In5Ga3Te2Se2S4 [P3m1]; PBE+D3(BJ) (remark: doubtful: the cell and its end members may not have kept one structure); energy of mixing from In4TeSeS2 and Ga4TeSeS2 in the P3m1 structure: 15.12 meV/atom